At the rVV10 level, a Sn substitutional on Se in cinnabar-type HgSe (substitution level 1/12) shows a substitution energy of 1.05 eV. At the PBEsol level, a Cu substitutional on Rh in SrRhNiGa2 in I-4m2 (substitution level 1/5) shows a substitution energy of 1.17 eV. According to HSE06+D3(BJ), a Si substitutional on W in 2H-WS2 in P63/mmc (substitution level 1/8) has a substitution energy of 4.45 eV. According to r2SCAN, Si substituting for In in RbInAs in C2/m (1 in 12) (remark: doubtful) has a substitution energy of 1.43 eV. At the PBEsol level, P substituting for Te in kotulskite (PdTe) in P63/mmc (1 in 16) shows a substitution energy of 0.54 eV. At the r2SCAN level, a Bi substitutional on Ru in KScRu2O6 in Imm2 (substitution level 1/6) shows a substitution energy of 0.59 eV. At the MACE-MPA-0 (machine-learned potential) level, a Ga substitutional on Co (6-fold site) in Zr4Co7Ge6 in Im-3m (substitution level 1/14) shows a substitution energy of 1.58 eV. According to mBEEF, a Sb substitutional on S (site 1 of 4) in Hf2ZrNbS8 in P-3m1 (substitution level 1/24) (remark: doubtful: it includes the strain energy of another functional's geometry) has a substitution energy of 3.52 eV. At the LDA level, a Pb substitutional on Ga (next to 3 As and 1 P) in InGa3PAs3 in P1 (substitution level 1/12) (remark: doubtful: it includes the strain energy of another functional's geometry) shows a substitution energy of 1.51 eV. At the PET-OMat-S (machine-learned potential) level, an In substitutional on Ca in Ca2SnO4 in Pbam (substitution level 1/8) shows a substitution energy of 4.42 eV. At the PET-OMat-S (machine-learned potential) level, a Cd substitutional on Ag (site 3 of 4) in Pd3Ag7 in P-1 (substitution level 1/21) shows a substitution energy of -0.59 eV. According to HSE06, a Ru substitutional on Al in PdAl2 in Fm-3m (substitution level 1/32) (remark: doubtful) has a substitution energy of 2.38 eV.